First-principles data

Compound & Space group & Theory & Electronic density of states at the Fermi level N(E$_F$) [per eV per atom] \\
\hline
Rh$_2$NiSc$_6$ & Fmmm, #69 & r2SCAN meta-GGA & 0.72 \\